DFT-PBEsol run on TiZrB4 [P6/mmm, No. 191], Nb-for-Ti substitution (NbTi), Nb doping level: 11.1% finished: DOS near EF (about ±0.4 eV) = 0.143 states/eV per atom
PET-OMat-S (machine-learned potential) run on ZnCd4Se2Te3 [Imm2, No. 44], neutral vacant Cd site (VCd) (site 3 of 4), 30-atom supercell, referenced to the pure elements finished: defect formation enthalpy ΔHf = 2.26 eV
DFT-r2SCAN run on TaSr2O4 [I4/mmm, No. 139], (100) facet, 4.0 Å thin film finished: surface energy per unit area = 0.86 J/m^2
DFT-PBEsol run on Cu8PdSc3 [P3m1, No. 156], neutral vacant Sc site (VSc) (next to 12 Cu, 3 Pd and 1 Sc), 36-atom host supercell finished: DOS near EF (about ±0.4 eV) = 0.610 states/eV per atom
DFT-PBEsol run on Fe5Eu [P6/mmm, No. 191] finished: volume per atom = 13.7 A^3/atom
HSE06+D3(BJ) run on Sc2MgBr6 [C2/m, No. 12], two-dimensional (2D) nanosheet, 3L finished: E_vac − EF = 3.55 eV
DFT-PBEsol run on BiSn4In10 [I4/m, No. 87] finished: a-axis lattice constant = 11.16 Å, c = 7.359 Å
DFT-r2SCAN run on Ba2LuIrO6 [Fm-3m], Pt substituting for Ir, 1 in 4 finished: DOS near EF (about ±0.4 eV) = 0.235 states/eV per atom, degree of spin polarisation around EF = -89.47 %, total spin moment per cell = 7 μB, largest atomic spin magnetic moment = 1.067 μB
DFT-HSE06 run on ZnHg2CdS4 [I-42m, No. 121], (100) facet, 8.6 Å thin film finished: electron affinity (EA) = 5.04 eV
DFT-HSE06 run on IrSc3O [R-3c, No. 167], (10-10) facet, 5.3 Å thin film (remark: doubtful: it includes the strain energy of another functional's geometry) finished: surface energy per unit area = 1.35 J/m^2
DFT-PBEsol run on SnSi3 [Pmmn, No. 59], (100) facet, d_slab = 8.1 Å, hydrogen termination finished: ionization potential = 4.72 eV
rVV10 run on SnAu2F8 [P-1], sheet, 1 layer finished: heat of formation = -1.57 eV per atom
DFT-PBEsol run on HfMnAs2O8 [I-4m2, No. 119], F-for-O substitution (FO) (2-fold site), 1 out of 24 (remark: not the ground state) finished: total spin moment per cell = 14 μB, largest atomic spin magnetic moment = 4.128 μB
PET-OMat-S (machine-learned potential) run on RhNb4 [R-3m, No. 166] finished: volume per atom = 17.4 A^3/atom
PET-OMAD-S (machine-learned potential) run on BiMgRb [P4/nmm, No. 129], Te-for-Bi substitution (TeBi), 1 out of 8 finished: ΔE_sub = -0.99 eV
DFT-HSE06 run on BiGd2O2 [I4/mmm, No. 139], F-for-O substitution (FO), F doping level: 25% finished: total spin moment per cell = 28.08 μB, largest atomic spin magnetic moment = 6.925 μB
DFT-PBEsol run on CaCsSbBr6 [P312, No. 149], (11-20) facet, 14.7 Å thin film finished: surface energy per unit area = 0.15 J/m^2
DFT-HSE06 run on Mn5NiS8 [I-4m2], Zn substituting for Mn (4-fold site), 1 in 10 finished: DOS near EF (about ±0.4 eV) = 0.263 states/eV per atom, degree of spin polarisation around EF = 98.12 %, total spin moment per cell = 23 μB, largest atomic spin magnetic moment = 3.921 μB
DFT-PBEsol run on NiIr3 [Pmmm, No. 47], (110) facet, 6.5 Å thin film finished: DOS near EF (about ±0.2 eV) = 1.520 states/eV per atom
DFT-HSE06 run on Bi3Sr4Ba2O2 [I4/mmm, No. 139], (100) facet, 7.6 Å thin film finished: DOS near EF (about ±0.2 eV) = 0.515 states/eV per atom
DSH run on Al2S2ClBr [Cm], neutral Br vacancy, 36-atom cell finished: computed largest Eg near the Fermi energy = 3.524 eV, computed energy gap between occupied and unoccupied states = 3.524 eV, total spin moment per cell = 1 μB, largest atomic spin magnetic moment = 0.272 μB
OFR2 run on Ti2Pt [I4/mmm], Ag substituting for Pt, 1 in 9 (remark: doubtful: it includes the strain energy of another functional's geometry) finished: ΔE_sub = 2.13 eV
HISS+SOC run on Sb2Te5 [C2/m, No. 12], two-dimensional (2D) nanosheet, 3L finished: computed direct gap Eg,dir = 0.846 eV
HLE17 run on Al2GaPSb2 [Cm, No. 8], neutral Sb-on-P antisite defect (SbP), 30-atom host supercell (remark: doubtful: the k-points may have missed a band edge, or a crossing of bands) finished: computed largest Eg near the Fermi energy = 1.120 eV, computed energy gap between occupied and unoccupied states = 1.120 eV
DFT-PBEsol run on Zn4CdMgO6 [P3, No. 143], Li-for-Zn substitution (LiZn) (site 1 of 2), 1 out of 12 finished: ΔE_sub = 0.69 eV
DFT-PBEsol run on La3Y12Sc [P4/mmm], Sr substituting for La (site 2 of 2), 1 in 6 finished: DOS near EF (about ±0.4 eV) = 1.564 states/eV per atom
DFT-r2SCAN run on CdMg2Se3 [C2/m, No. 12] finished: volume per atom = 21.4 A^3/atom
DFT-r2SCAN run on Mo5W11 [Pm, No. 6], neutral vacant W site (VW) (site 1 of 8), 32-atom host supercell finished: mean outward NN displacement Δr around the defect = -0.024 Å, maximum host-atom displacement Δr_max = 0.028 Å
DFT (LDA) run on Ga6NP5 [P3m1, No. 156], neutral vacant Ga site (VGa) (site 3 of 6), 48-atom host supercell (remark: doubtful: the moment doesn't fit the electron count, so bands are partly filled on this k-mesh) finished: total spin moment per cell = 0.859 μB, largest atomic spin magnetic moment = 0.377 μB
PET-OMat-S (machine-learned potential) run on FeMoTa2 [Fm-3m, No. 225], (110) facet, 6.6 Å thin film finished: surface energy per unit area = 2.63 J/m^2
DFT-PBEsol run on Zr2Sr3BaS4Te4 [Amm2, No. 38] finished: volume per atom = 29.1 A^3/atom
DFT-r2SCAN run on CoSeBr [Pmmn, No. 59], two-dimensional (2D) nanosheet, 2L finished: computed bandgap = 0.00 eV